Simulation summary

r2SCAN+SOC run on trigonal Sn3Ge2Si7 (P3m1), (11-20) plane strained biaxially by -2% finished: strain energy per atom = 10.27 meV per atom, ⟨σ_∥⟩ (tension positive) = -3.489 GPa
GW (G0W0@HSE06) run on tetragonal Hf2Ni2AlAs (I-42d), +2% strain along [001], no Poisson relaxation finished: calculated direct gap E_g,dir = 1.091 eV